DFT results

compound & symmetry & system & method & calculated band gap [eV] \\
\hline
Co3PtPd2 & C2/m & (100) surface, 21.9 Å film & hybrid DFT (HSE06) & 0.00 \\
Ca2Au2PSb & P3m1 & (11-20) surface, 4.4 Å film & hybrid DFT (HSE06) & 1.09 \\
CuAg3Zn2Ge2Se8 & C2 & - & optPBE-vdW & 0.00 \\
Tl3Al2GaSe4Te2 & Cm & - & PBEsol0 & 0.98 \\
ScAu2Zn & Fm-3m & - & optPBE-vdW & 0.00 \\
Pt3PdNi4 & P4mm & - & PBEsol+DMFT & 0.00 \\
Zn4Si3GeO12 & Cm & - & mBJ & 5.52 \\
In3GaSe4 & Pm & 2D sheet, thickness of 2 layers & HSE06@PBE & 1.73 \\